Simulation summary

Task: estimate the r²SCAN result for TaV6Mo5 in #65.
Answer: 5d-projected electron count per Ta site in the occupied bands 4.1, EF-referenced center of mass of the occupied Ta 5d partial DOS -1.94 eV, 3d-projected electron count per V site in the occupied bands 3.9, EF-referenced center of mass of the occupied V 3d partial DOS -1.52 eV, 4d-projected electron count per Mo site in the occupied bands 5.4 and EF-referenced center of mass of the occupied Mo 4d partial DOS -2.09 eV

Q: What does r2SCAN+U give for AgCo(SO4)2 in #12?
A: The 2p-projected electron count per O site in the occupied bands is 4.9 and the EF-referenced center of mass of the occupied O 2p partial DOS is -3.87 eV.